{"formula": "interstitial H at the 52.2° Σ75 asymmetric GB in bcc Mo with (3 -4 0)/(2 -11 10) planes", "case": "MLIP stability rank 1/210 (rank 1 most stable), solute coverage 0.67 atoms/nm²", "xc": "DFT (r2SCAN)", "shortest H-Mo distance [Å]": 1.90, "Bader charge of the H solute [e]": -0.52, "Voronoi volume of the H solute [Å³]": 11.9}